Computed values

## HgSb2Se2Cl2 in C2/m, +1.6% biaxial strain in the (001) plane
r2SCAN results
lowest zone-centre optic mode frequency (negative when imaginary): -44.80 1/cm